According to HSE12s, the (110) ZrPd₄Zn₅ surface (P4/mmm) (4.3 Å thick) (remark: doubtful: it includes the strain energy of another functional's geometry) has a surface energy of 1.27 J/m². At the PET-OMAD-S (machine-learned potential) level, the (101̄0) La₃In₂Ga surface (P3̄m1) (4.7 Å thick) shows a surface energy of 0.77 J/m². At the DFT (r2SCAN) level, the (110) MoFe₂Pt₃ surface (P4/mmm) (3.8 Å thick) shows a surface energy of 2.33 J/m². According to DFT (PBEsol), the (010) double perovskite Sr₂YTaO₆ surface (11.7 Å thick) has a surface energy of 1.20 J/m².